Relaxed structures from a DFT study of N2H4 adsorbed on Mo(321) precovered with 3.0 (CH3)3CN per nm²

They can include metastable forms and reference structures, such as a clean host or a free molecule. Learned potentials proposed many of the starting structures, and made any amorphous part.

A slab (C20H49Mo99N7), relaxed in rev-vdW-DF2 with the first 45 atoms held:
175
Lattice="13.6343 0 0 -5.9991 12.2436 0 0 0 27.5" pbc="T T F"
Mo 0 0 6
Mo 2.363 1.36 6
Mo 4.727 2.721 6
Mo 7.09 4.081 6
Mo 9.453 5.442 6
Mo -1.818 6.802 6
Mo 0.545 8.162 6
Mo 2.909 9.523 6
Mo 5.272 10.883 6
Mo 9.271 0.291 6.841
Mo 11.635 1.652 6.841
Mo 0.364 3.012 6.841
Mo 2.727 4.373 6.841
Mo 5.09 5.733 6.841
Mo 7.453 7.093 6.841
Mo -3.818 8.454 6.841
Mo -1.454 9.814 6.841
Mo 0.909 11.175 6.841
Mo 4.908 0.583 7.683
Mo 7.272 1.943 7.683
Mo 9.635 3.304 7.683
Mo -1.636 4.664 7.683
Mo 0.727 6.025 7.683
Mo 3.09 7.385 7.683
Mo 5.454 8.745 7.683
Mo 7.817 10.106 7.683
Mo -3.454 11.466 7.683
Mo 0.545 0.875 8.525
Mo 2.909 2.235 8.525
Mo 5.272 3.595 8.525
Mo 7.635 4.956 8.525
Mo 9.998 6.316 8.525
Mo -1.272 7.677 8.525
Mo 1.091 9.037 8.525
Mo 3.454 10.397 8.525
Mo 5.817 11.758 8.525
Mo 9.817 1.166 9.366
Mo 12.18 2.526 9.366
Mo 0.909 3.887 9.366
Mo 3.272 5.247 9.366
Mo 5.636 6.608 9.366
Mo 7.999 7.968 9.366
Mo -3.272 9.328 9.366
Mo -0.909 10.689 9.366
Mo 1.454 12.049 9.366
Mo 3.069 0.11 10.239
Mo 5.454 1.469 10.211
Mo 7.8 2.834 10.195
Mo 10.177 4.187 10.198
Mo -1.101 5.559 10.202
Mo 1.275 6.914 10.224
Mo 3.65 8.276 10.217
Mo 5.996 9.632 10.235
Mo -5.259 10.993 10.219
Mo 5.839 4.506 11.045
Mo -3.051 7.208 11.043
Mo 12.392 0.414 11.082
Mo 1.104 1.769 11.094
Mo 3.469 3.133 11.077
Mo 8.213 5.867 11.053
Mo -0.7 8.566 11.068
Mo 1.678 9.936 11.073
Mo 4.021 11.303 11.084
Mo 10.345 2.079 11.793
Mo 1.434 4.777 11.821
Mo 8.002 0.698 11.908
Mo -0.905 3.434 11.907
Mo 3.811 6.151 11.91
Mo 6.192 7.505 11.905
Mo 8.565 8.859 11.901
Mo -2.721 10.21 11.928
Mo -0.369 11.566 11.853
Mo 6.016 2.32 12.733
Mo 8.387 3.712 12.741
Mo 10.731 5.078 12.739
Mo 6.627 10.506 12.75
Mo 3.745 0.966 12.761
Mo -0.507 6.421 12.792
Mo 1.856 7.752 12.754
Mo 4.205 9.138 12.866
Mo -4.686 11.878 12.928
Mo 3.96 3.96 13.427
Mo 12.765 1.308 13.515
Mo 1.612 2.615 13.532
Mo 6.349 5.308 13.457
Mo 8.705 6.696 13.468
Mo -0.122 9.444 13.451
Mo 2.099 10.818 13.523
Mo 4.548 12.129 13.512
Mo -2.555 8.048 13.552
Mo 8.609 1.615 14.295
Mo 10.82 2.889 14.273
Mo -0.29 4.362 14.298
Mo 1.956 5.557 14.34
Mo 6.755 8.3 14.255
Mo -4.587 9.584 14.324
Mo -2.033 10.964 14.267
Mo 6.213 0.214 14.39
Mo 4.374 6.815 14.353
N 0.877 0.94 14.593
N 3.874 10.425 14.557
N -2.806 9.287 15.354
H -2.003 5.665 15.617
N 7.266 1.272 15.741
N 3.182 6.142 15.817
H 6.177 9.834 15.758
H 3.082 0.13 16.036
H -0.865 7.494 15.997
H 5.158 8.322 16.032
C 4.067 10.242 16.021
H 7.114 11.479 15.998
C 0.998 0.755 16.065
H 6.166 3.691 16.078
N -1.567 4.872 16.136
H 2.595 8.638 16.14
H 2.846 1.877 16.156
H -4.848 10.822 16.162
N 10.998 3.886 16.318
C 5.312 9.394 16.313
H 5.167 12.115 16.286
C 2.448 0.912 16.5
H 12.722 1.663 16.544
H 0.452 2.826 16.495
H 7.877 3.81 16.49
H 10.136 6.944 16.451
H -0.303 9.101 16.468
H 1.947 10.271 16.464
C -5.546 11.632 16.472
H 3.408 12.242 16.512
C 2.811 9.602 16.622
H 10.138 4.335 16.666
C -1.01 8.296 16.74
C -2.447 8.838 16.729
C 4.281 11.604 16.696
H 4.846 1.591 16.816
C 0.15 1.809 16.805
C 6.908 3.426 16.851
H 2.365 3.829 16.936
H 4.14 3.892 16.876
C 6.972 1.901 17.037
H 11.319 3.205 17.017
H -1.214 5.214 17.042
C -3.435 7.756 17.195
C 3.18 5.807 17.251
H 9.182 8.171 17.284
C 3.254 4.282 17.395
H 1.017 5.82 17.367
H 5.583 9.396 17.38
H -1.813 10.811 17.396
H 5.317 6.17 17.47
H 2.557 0.833 17.593
C 5.629 1.38 17.555
H -5.647 11.541 17.567
H 5.681 0.29 17.709
H 9.05 1.905 17.71
H -0.737 7.926 17.742
H 2.935 9.449 17.707
C -2.498 10.012 17.719
H 6.645 3.932 17.795
H 1.754 7.377 17.815
H -3.51 10.429 17.802
H 4.411 11.484 17.786
H 0.278 1.712 17.896
C 1.866 6.288 17.893
C 4.377 6.438 17.977
H 4.292 7.532 18.002
C 8.061 1.58 18.073
H -3.138 7.346 18.175
H 8.108 0.5 18.276
H 5.346 1.855 18.51
H 3.302 3.983 18.456
H -2.184 9.676 18.72
H 7.844 2.102 19.019
H 1.827 6.003 18.957
H 4.426 6.079 19.017

A slab (C20H49Mo99N7), relaxed in rev-vdW-DF2 with the first 45 atoms held:
175
Lattice="13.6343 0 0 -5.9991 12.2436 0 0 0 27.5" pbc="T T F"
Mo 0 0 6
Mo 2.363 1.36 6
Mo 4.727 2.721 6
Mo 7.09 4.081 6
Mo 9.453 5.442 6
Mo -1.818 6.802 6
Mo 0.545 8.162 6
Mo 2.909 9.523 6
Mo 5.272 10.883 6
Mo 9.271 0.291 6.841
Mo 11.635 1.652 6.841
Mo 0.364 3.012 6.841
Mo 2.727 4.373 6.841
Mo 5.09 5.733 6.841
Mo 7.453 7.093 6.841
Mo -3.818 8.454 6.841
Mo -1.454 9.814 6.841
Mo 0.909 11.175 6.841
Mo 4.908 0.583 7.683
Mo 7.272 1.943 7.683
Mo 9.635 3.304 7.683
Mo -1.636 4.664 7.683
Mo 0.727 6.025 7.683
Mo 3.09 7.385 7.683
Mo 5.454 8.745 7.683
Mo 7.817 10.106 7.683
Mo -3.454 11.466 7.683
Mo 0.545 0.875 8.525
Mo 2.909 2.235 8.525
Mo 5.272 3.595 8.525
Mo 7.635 4.956 8.525
Mo 9.998 6.316 8.525
Mo -1.272 7.677 8.525
Mo 1.091 9.037 8.525
Mo 3.454 10.397 8.525
Mo 5.817 11.758 8.525
Mo 9.817 1.166 9.366
Mo 12.18 2.526 9.366
Mo 0.909 3.887 9.366
Mo 3.272 5.247 9.366
Mo 5.636 6.608 9.366
Mo 7.999 7.968 9.366
Mo -3.272 9.328 9.366
Mo -0.909 10.689 9.366
Mo 1.454 12.049 9.366
Mo 3.083 0.118 10.219
Mo 5.448 1.466 10.211
Mo 7.814 2.839 10.21
Mo 10.175 4.192 10.197
Mo -1.081 5.544 10.222
Mo 1.281 6.917 10.222
Mo 3.655 8.282 10.227
Mo 6.017 9.638 10.216
Mo -5.274 10.985 10.237
Mo 5.844 4.499 11.03
Mo -3.043 7.213 11.039
Mo 12.39 0.417 11.094
Mo 1.105 1.77 11.07
Mo 3.467 3.119 11.081
Mo 8.198 5.858 11.062
Mo -0.71 8.559 11.071
Mo 1.67 9.947 11.067
Mo 4.029 11.295 11.06
Mo 10.369 2.059 11.843
Mo -0.367 11.571 11.849
Mo 7.975 0.716 11.896
Mo -0.899 3.419 11.885
Mo 1.458 4.764 11.918
Mo 3.836 6.126 11.896
Mo 6.199 7.521 11.906
Mo 8.586 8.855 11.897
Mo -2.706 10.218 11.913
Mo 6.022 2.342 12.743
Mo 10.745 5.073 12.738
Mo 3.678 1.012 12.783
Mo 8.362 3.735 12.752
Mo -0.513 6.426 12.811
Mo 1.846 7.816 12.761
Mo 4.216 9.12 12.781
Mo -4.627 11.869 12.783
Mo 6.576 10.557 12.864
Mo 4.058 3.966 13.447
Mo 12.884 1.236 13.546
Mo 6.348 5.33 13.54
Mo 8.805 6.705 13.459
Mo -0.12 9.449 13.465
Mo 2.176 10.797 13.457
Mo 4.433 12.181 13.503
Mo 1.564 2.594 13.609
Mo -2.528 8.069 13.592
Mo 2.053 5.551 14.232
Mo 6.807 8.225 14.23
Mo -2.059 11.035 14.235
Mo 8.527 1.569 14.319
Mo 10.838 2.918 14.256
Mo -0.465 4.238 14.303
Mo 4.268 6.889 14.277
Mo -4.577 9.634 14.295
Mo 6.173 0.186 14.357
N 6.144 11.778 14.579
N 1.318 3.899 15.332
N 6.085 6.58 15.316
N -2.772 9.338 15.33
H -2.192 5.685 15.544
N 7.34 0.942 15.803
H 5.589 9.413 15.917
H 8.053 4.787 16.007
C 6.212 11.507 16.038
N -1.757 4.918 16.104
H 7.895 10.143 16.112
H 4.257 10.551 16.08
H -5.267 11.906 16.051
H 3.784 3.391 16.178
H 8.593 6.485 16.156
H -0.776 7.697 16.234
H 2.898 1.865 16.335
N 10.836 3.919 16.317
H -0.224 9.379 16.321
H 5.74 4.154 16.435
C 5.287 10.353 16.418
H 10.659 0.671 16.541
H 12.287 1.385 16.483
C 7.648 11.182 16.465
C 7.973 5.699 16.625
C 1.695 3.633 16.742
H 9.965 4.351 16.655
C 6.509 6.156 16.674
C -2.353 9.127 16.741
C 11.715 0.501 16.8
C 3.02 2.869 16.775
C -0.898 8.639 16.794
H 0.56 1.802 16.917
H -3.186 7.132 16.908
H 11.171 3.258 17.028
H -1.406 5.298 16.997
H 2.534 5.641 16.987
H -1.873 11.231 16.967
C 5.656 4.985 17.152
H 4.601 5.281 17.218
H 5.18 0.548 17.323
C 7.322 0.922 17.27
C 0.658 2.757 17.448
C -3.254 8.098 17.426
H 7.004 8.165 17.372
H 9.327 8.418 17.396
H 1.054 11.007 17.365
H 2.754 11.524 17.398
H 9.314 1.77 17.536
H 5.625 2.257 17.467
H 7.995 2.977 17.469
H -0.328 3.247 17.48
C 1.811 4.974 17.488
H 0.841 5.498 17.498
H 5.298 10.18 17.506
C -2.47 10.464 17.488
H -3.514 10.808 17.519
H 8.356 5.509 17.645
H 7.747 11.147 17.563
C 6.362 7.319 17.663
H 5.319 7.669 17.69
C 5.906 1.241 17.766
C 8.279 1.982 17.84
H 3.391 2.763 17.807
H -0.564 8.491 17.835
C 1.744 11.769 17.757
H 11.81 0.367 17.891
H 5.984 4.635 18.145
H 0.967 2.552 18.486
H 2.138 4.826 18.53
H -2.96 7.96 18.48
H -2.094 10.383 18.521
H 6.65 7.001 18.678
H 5.843 1.163 18.864
H 8.237 1.993 18.941
H 1.739 11.721 18.858

A slab (C20H49Mo99N7), relaxed in rev-vdW-DF2 with the first 45 atoms held:
175
Lattice="13.6343 0 0 -5.9991 12.2436 0 0 0 27.5" pbc="T T F"
Mo 0 0 6
Mo 2.363 1.36 6
Mo 4.727 2.721 6
Mo 7.09 4.081 6
Mo 9.453 5.442 6
Mo -1.818 6.802 6
Mo 0.545 8.162 6
Mo 2.909 9.523 6
Mo 5.272 10.883 6
Mo 9.271 0.291 6.841
Mo 11.635 1.652 6.841
Mo 0.364 3.012 6.841
Mo 2.727 4.373 6.841
Mo 5.09 5.733 6.841
Mo 7.453 7.093 6.841
Mo -3.818 8.454 6.841
Mo -1.454 9.814 6.841
Mo 0.909 11.175 6.841
Mo 4.908 0.583 7.683
Mo 7.272 1.943 7.683
Mo 9.635 3.304 7.683
Mo -1.636 4.664 7.683
Mo 0.727 6.025 7.683
Mo 3.09 7.385 7.683
Mo 5.454 8.745 7.683
Mo 7.817 10.106 7.683
Mo -3.454 11.466 7.683
Mo 0.545 0.875 8.525
Mo 2.909 2.235 8.525
Mo 5.272 3.595 8.525
Mo 7.635 4.956 8.525
Mo 9.998 6.316 8.525
Mo -1.272 7.677 8.525
Mo 1.091 9.037 8.525
Mo 3.454 10.397 8.525
Mo 5.817 11.758 8.525
Mo 9.817 1.166 9.366
Mo 12.18 2.526 9.366
Mo 0.909 3.887 9.366
Mo 3.272 5.247 9.366
Mo 5.636 6.608 9.366
Mo 7.999 7.968 9.366
Mo -3.272 9.328 9.366
Mo -0.909 10.689 9.366
Mo 1.454 12.049 9.366
Mo 3.094 0.113 10.2
Mo 5.455 1.478 10.217
Mo 7.802 2.837 10.205
Mo 10.184 4.186 10.219
Mo -1.082 5.555 10.22
Mo 1.285 6.924 10.23
Mo 3.647 8.275 10.217
Mo 5.993 9.624 10.233
Mo -5.278 10.994 10.201
Mo 3.469 3.139 11.049
Mo 8.221 5.843 11.043
Mo 12.364 0.412 11.057
Mo 1.102 1.773 11.071
Mo 5.834 4.49 11.075
Mo -3.072 7.202 11.066
Mo -0.685 8.59 11.064
Mo 1.669 9.948 11.076
Mo 4.021 11.295 11.09
Mo 10.358 2.081 11.834
Mo -2.722 10.21 11.833
Mo 8.021 0.723 11.909
Mo -0.901 3.413 11.921
Mo 1.458 4.769 11.912
Mo 3.821 6.152 11.91
Mo 6.207 7.483 11.889
Mo 8.558 8.832 11.9
Mo -0.375 11.603 11.912
Mo 3.658 0.97 12.738
Mo -4.669 11.849 12.685
Mo 5.994 2.373 12.784
Mo 8.417 3.717 12.769
Mo 10.76 5.074 12.764
Mo -0.536 6.453 12.771
Mo 1.848 7.771 12.789
Mo 6.633 10.475 12.76
Mo 4.198 9.19 12.862
Mo 12.799 1.223 13.521
Mo 1.664 2.574 13.517
Mo 6.421 5.338 13.456
Mo -2.49 8.1 13.456
Mo -0.18 9.44 13.457
Mo 4.533 12.14 13.524
Mo 3.946 3.946 13.561
Mo 8.734 6.715 13.576
Mo 2.08 10.831 13.551
Mo 8.547 1.582 14.218
Mo 4.422 6.837 14.226
Mo -4.421 9.676 14.218
Mo 6.143 0.197 14.342
Mo -0.377 4.263 14.331
Mo 1.868 5.551 14.292
Mo 6.673 8.289 14.285
Mo 10.906 2.864 14.354
Mo -2.209 11.067 14.361
N 3.854 10.452 14.573
N 3.672 5.227 15.324
N 8.471 8.029 15.312
H -5.421 12.003 15.319
N 0.209 0.726 15.472
N 1.369 1.609 15.557
H 2.2 1.048 15.815
N -1.541 3.586 15.82
N -1.087 11.802 15.825
H 6.185 10.148 15.9
H 2.824 8.42 16.031
H 5.326 8.509 15.983
C 4.015 10.246 16.038
H 10.468 6.398 16.128
H 5.556 3.373 16.169
H 1.186 2.306 16.286
H 6.158 5.041 16.268
H -2.633 8.088 16.268
H 1.9 9.896 16.347
H -0.327 0.76 16.351
C 5.353 9.575 16.359
H 4.849 12.225 16.424
H 3.078 12.151 16.545
H 3.251 2.859 16.575
C 2.857 9.39 16.556
C 5.478 4.313 16.739
C 4.04 4.846 16.712
C -3.285 7.318 16.722
C 8.892 7.783 16.714
H 8.07 5.777 16.773
C 4.007 11.6 16.768
H -4.241 9.875 17.045
H 9.94 4.618 17.054
C 3.108 3.742 17.213
H 2.057 4.072 17.151
H -1.224 5.834 17.202
H -0.011 9.77 17.197
H 9.907 2.859 17.291
C -1.721 3.708 17.272
C 8.005 6.711 17.349
H 4.584 6.873 17.306
C -1.013 11.709 17.29
H 6.953 7.033 17.357
H 5.524 9.501 17.444
H -1.771 9.673 17.407
H 1.125 12.09 17.417
H 6.121 1.318 17.49
C 8.784 9.087 17.523
H -3.18 11.743 17.52
C 10.411 3.793 17.598
C 3.903 6.069 17.628
H 2.874 6.46 17.6
H 2.942 9.216 17.642
H 7.744 9.439 17.575
H 3.606 1.1 17.697
H 11.957 1.556 17.653
H 0.122 4.791 17.684
H -2.935 7.133 17.75
C -0.872 10.232 17.699
C 6.188 0.267 17.811
H 5.822 4.136 17.773
C -0.963 4.944 17.786
C 3.699 0.029 17.917
H -0.077 2.371 17.854
H 4.081 11.459 17.859
C -1.166 2.468 17.999
H 3.337 3.472 18.257
H 8.314 6.506 18.388
H 9.154 8.942 18.55
H 10.241 3.937 18.678
H 4.152 5.807 18.668
H -1.185 5.133 18.849
H -0.739 10.14 18.79
H 6.233 0.238 18.912
H -2.288 12.148 19.012
H 12.298 2.553 19.084

A slab (C20H49Mo99N7), relaxed in rev-vdW-DF2 with the first 45 atoms held:
175
Lattice="13.6343 0 0 -5.9991 12.2436 0 0 0 27.5" pbc="T T F"
Mo 0 0 6
Mo 2.363 1.36 6
Mo 4.727 2.721 6
Mo 7.09 4.081 6
Mo 9.453 5.442 6
Mo -1.818 6.802 6
Mo 0.545 8.162 6
Mo 2.909 9.523 6
Mo 5.272 10.883 6
Mo 9.271 0.291 6.841
Mo 11.635 1.652 6.841
Mo 0.364 3.012 6.841
Mo 2.727 4.373 6.841
Mo 5.09 5.733 6.841
Mo 7.453 7.093 6.841
Mo -3.818 8.454 6.841
Mo -1.454 9.814 6.841
Mo 0.909 11.175 6.841
Mo 4.908 0.583 7.683
Mo 7.272 1.943 7.683
Mo 9.635 3.304 7.683
Mo -1.636 4.664 7.683
Mo 0.727 6.025 7.683
Mo 3.09 7.385 7.683
Mo 5.454 8.745 7.683
Mo 7.817 10.106 7.683
Mo -3.454 11.466 7.683
Mo 0.545 0.875 8.525
Mo 2.909 2.235 8.525
Mo 5.272 3.595 8.525
Mo 7.635 4.956 8.525
Mo 9.998 6.316 8.525
Mo -1.272 7.677 8.525
Mo 1.091 9.037 8.525
Mo 3.454 10.397 8.525
Mo 5.817 11.758 8.525
Mo 9.817 1.166 9.366
Mo 12.18 2.526 9.366
Mo 0.909 3.887 9.366
Mo 3.272 5.247 9.366
Mo 5.636 6.608 9.366
Mo 7.999 7.968 9.366
Mo -3.272 9.328 9.366
Mo -0.909 10.689 9.366
Mo 1.454 12.049 9.366
Mo 3.067 0.111 10.235
Mo 5.453 1.469 10.208
Mo 7.8 2.836 10.195
Mo 10.177 4.187 10.2
Mo -1.1 5.558 10.204
Mo 1.276 6.912 10.226
Mo 3.651 8.277 10.219
Mo 5.995 9.633 10.238
Mo -5.26 10.994 10.218
Mo 5.839 4.506 11.046
Mo -3.052 7.206 11.044
Mo 12.39 0.416 11.082
Mo 1.102 1.772 11.095
Mo 3.467 3.135 11.079
Mo 8.213 5.866 11.054
Mo -0.7 8.562 11.067
Mo 1.678 9.935 11.069
Mo 4.021 11.305 11.084
Mo 10.34 2.081 11.795
Mo 1.438 4.779 11.826
Mo -0.374 11.565 11.843
Mo 8.002 0.702 11.904
Mo -0.903 3.436 11.91
Mo 3.813 6.152 11.913
Mo 6.194 7.506 11.904
Mo 8.567 8.861 11.898
Mo -2.722 10.209 11.923
Mo 6.018 2.319 12.729
Mo 8.383 3.715 12.75
Mo 10.732 5.075 12.743
Mo 3.74 0.971 12.756
Mo -0.501 6.418 12.797
Mo 1.86 7.747 12.759
Mo 6.627 10.503 12.753
Mo 4.207 9.14 12.88
Mo -4.685 11.877 12.919
Mo 3.961 3.961 13.431
Mo -0.126 9.439 13.441
Mo 12.764 1.309 13.511
Mo 1.612 2.613 13.541
Mo 6.348 5.307 13.456
Mo 8.707 6.698 13.472
Mo 2.098 10.815 13.509
Mo 4.545 12.129 13.51
Mo -2.563 8.044 13.557
Mo 6.763 8.296 14.242
Mo 8.59 1.604 14.304
Mo 10.818 2.89 14.267
Mo -0.275 4.368 14.301
Mo -4.577 9.591 14.327
Mo -2.035 10.966 14.262
Mo 6.196 0.192 14.359
Mo 1.978 5.566 14.368
Mo 4.388 6.832 14.352
N 0.868 0.92 14.586
N 3.869 10.445 14.563
N -2.786 9.287 15.357
H -1.994 5.656 15.622
N 7.282 1.165 15.75
N 3.211 6.16 15.838
H 7.173 11.334 15.874
H 3.075 0.152 16.037
H -0.846 7.488 15.991
H 6.049 9.642 15.952
C 3.973 10.295 16.042
C 0.968 0.7 16.055
N -1.55 4.867 16.14
H 4.838 8.284 16.148
H 2.768 1.882 16.198
H 2.379 8.813 16.155
H -4.76 10.782 16.169
H 5.522 3.044 16.341
N 11.03 3.87 16.322
H 1.833 10.512 16.279
H 5.243 12.055 16.303
H -0.272 9.095 16.447
C 5.091 9.325 16.432
C -5.534 11.545 16.419
H 9.502 0.13 16.497
C 2.406 0.896 16.515
H 12.659 1.549 16.517
H 0.367 2.741 16.519
H 10.161 6.951 16.476
C 2.624 9.801 16.572
H 10.171 4.3 16.692
C -0.98 8.295 16.729
C -2.415 8.844 16.73
C 4.302 11.646 16.702
H 4.848 1.48 16.849
C 0.079 1.714 16.802
H 7.986 3.545 16.822
H 3.271 3.671 16.803
H 11.371 3.178 17
H -1.196 5.213 17.044
H 5.426 5.16 16.995
C 6.987 1.638 17.108
C 5.585 2.253 17.105
H 1.696 4.384 17.213
C -3.404 7.769 17.212
C 3.352 5.788 17.259
H 9.215 8.188 17.303
H -1.775 10.824 17.372
C 8.007 2.706 17.538
C 2.769 4.386 17.467
H 5.272 9.32 17.52
H 7.927 11.438 17.503
H 2.505 0.797 17.608
H 9.02 2.272 17.557
H 5.253 6.803 17.649
C 4.834 5.788 17.675
H -0.697 7.931 17.733
H 2.629 9.743 17.673
C -2.45 10.024 17.715
H 1.539 6.871 17.799
H -3.461 10.438 17.82
H 4.402 11.524 17.795
H 0.316 11.922 17.78
H 0.188 1.594 17.893
C 7.011 0.467 18.106
H 5.327 2.674 18.091
H 8.014 0.026 18.185
C 2.574 6.763 18.157
H -3.102 7.366 18.194
H 3.039 7.755 18.166
H 7.771 3.09 18.544
H 2.889 4.051 18.511
H 4.946 5.402 18.701
H -2.112 9.695 18.711
H 6.704 0.813 19.106
H 2.555 6.384 19.192

A slab (C20H45Mo99N5), relaxed in rev-vdW-DF2 with the first 45 atoms held:
169
Lattice="13.6343 0 0 -5.9991 12.2436 0 0 0 27.5" pbc="T T F"
Mo 0 0 6
Mo 2.363 1.36 6
Mo 4.727 2.721 6
Mo 7.09 4.081 6
Mo 9.453 5.442 6
Mo -1.818 6.802 6
Mo 0.545 8.162 6
Mo 2.909 9.523 6
Mo 5.272 10.883 6
Mo 9.271 0.291 6.841
Mo 11.635 1.652 6.841
Mo 0.364 3.012 6.841
Mo 2.727 4.373 6.841
Mo 5.09 5.733 6.841
Mo 7.453 7.093 6.841
Mo -3.818 8.454 6.841
Mo -1.454 9.814 6.841
Mo 0.909 11.175 6.841
Mo 4.908 0.583 7.683
Mo 7.272 1.943 7.683
Mo 9.635 3.304 7.683
Mo -1.636 4.664 7.683
Mo 0.727 6.025 7.683
Mo 3.09 7.385 7.683
Mo 5.454 8.745 7.683
Mo 7.817 10.106 7.683
Mo -3.454 11.466 7.683
Mo 0.545 0.875 8.525
Mo 2.909 2.235 8.525
Mo 5.272 3.595 8.525
Mo 7.635 4.956 8.525
Mo 9.998 6.316 8.525
Mo -1.272 7.677 8.525
Mo 1.091 9.037 8.525
Mo 3.454 10.397 8.525
Mo 5.817 11.758 8.525
Mo 9.817 1.166 9.366
Mo 12.18 2.526 9.366
Mo 0.909 3.887 9.366
Mo 3.272 5.247 9.366
Mo 5.636 6.608 9.366
Mo 7.999 7.968 9.366
Mo -3.272 9.328 9.366
Mo -0.909 10.689 9.366
Mo 1.454 12.049 9.366
Mo 3.085 0.118 10.217
Mo 5.449 1.466 10.211
Mo 7.821 2.836 10.212
Mo 10.179 4.192 10.201
Mo -1.082 5.551 10.222
Mo 1.283 6.919 10.22
Mo 3.657 8.283 10.228
Mo 6.018 9.639 10.218
Mo -5.272 10.985 10.238
Mo 5.846 4.498 11.03
Mo -3.048 7.213 11.039
Mo 12.396 0.414 11.097
Mo 1.113 1.77 11.073
Mo 3.472 3.12 11.079
Mo 8.198 5.857 11.062
Mo -0.709 8.561 11.069
Mo 1.67 9.946 11.068
Mo 4.03 11.299 11.067
Mo 7.975 0.713 11.899
Mo 10.385 2.073 11.9
Mo -0.896 3.419 11.888
Mo 1.464 4.77 11.911
Mo 3.838 6.127 11.897
Mo 6.2 7.522 11.911
Mo 8.585 8.854 11.902
Mo -2.704 10.217 11.915
Mo -0.367 11.571 11.85
Mo 6.026 2.344 12.741
Mo 10.739 5.099 12.746
Mo 3.675 1.015 12.785
Mo 8.359 3.738 12.754
Mo -0.519 6.432 12.788
Mo 1.842 7.815 12.758
Mo 4.213 9.12 12.787
Mo -4.625 11.865 12.789
Mo 6.577 10.552 12.875
Mo 4.053 3.965 13.443
Mo 12.903 1.206 13.542
Mo 6.345 5.33 13.536
Mo 8.793 6.7 13.464
Mo -0.121 9.446 13.467
Mo 2.173 10.794 13.461
Mo 4.425 12.169 13.518
Mo 1.579 2.591 13.595
Mo -2.525 8.06 13.575
Mo 10.843 2.913 14.222
Mo 2.031 5.545 14.22
Mo 6.808 8.236 14.24
Mo -2.068 11.03 14.238
Mo 8.512 1.564 14.319
Mo -0.526 4.191 14.252
Mo 4.268 6.892 14.273
Mo -4.573 9.622 14.297
Mo 6.159 0.175 14.35
N 6.138 11.779 14.586
N 1.244 3.925 15.298
N 6.085 6.572 15.301
N -2.757 9.32 15.311
N 7.332 0.914 15.791
H 8.024 4.665 15.945
H 5.784 9.399 15.995
H 8.611 6.345 16.051
H -0.572 7.82 16.087
H 4.332 10.407 16.066
C 6.196 11.545 16.055
H -5.32 12.12 16.126
H 7.995 10.337 16.157
H -0.238 9.566 16.28
H 12.036 1.448 16.446
H 3.632 3.316 16.358
H 5.653 4.139 16.392
C 5.365 10.323 16.441
H 10.503 0.561 16.528
H 2.63 1.856 16.454
C 7.972 5.587 16.544
C 7.641 11.34 16.514
C 6.531 6.102 16.643
H -2.858 6.894 16.573
C 1.526 3.71 16.743
C -0.799 8.708 16.7
C -2.307 8.996 16.695
C 11.573 0.506 16.779
C 2.787 2.856 16.892
H 2.499 5.667 16.92
H 0.258 1.976 16.985
C 5.627 4.966 17.12
H 4.588 5.313 17.215
C -3.046 7.764 17.222
H 9.505 7.951 17.249
H -2.155 11.113 17.195
H 5.173 0.351 17.258
C 7.279 0.893 17.259
H -0.591 3.524 17.257
H 0.766 5.665 17.343
H 1.136 10.963 17.346
H 5.473 2.098 17.375
C 0.358 2.981 17.41
C 1.7 5.083 17.414
H 7.133 8.076 17.359
H 2.802 11.58 17.422
H 9.208 1.889 17.543
H 7.81 2.987 17.496
H 8.402 5.389 17.541
H 5.356 10.184 17.534
C -2.616 10.198 17.601
H 7.711 11.303 17.614
C 5.827 1.114 17.706
C 6.459 7.256 17.651
H 5.434 7.654 17.712
H -0.43 8.531 17.724
H -3.7 10.365 17.668
C 8.158 2.007 17.846
C 1.771 11.765 17.752
H 11.68 0.419 17.872
H 3.064 2.737 17.952
H 5.957 4.585 18.1
H -2.71 7.52 18.244
H 0.53 2.886 18.494
H 1.966 4.975 18.478
H -2.223 10.037 18.617
H 6.757 6.907 18.652
H 5.735 1.052 18.803
H 8.114 1.994 18.947
H 1.74 11.717 18.853
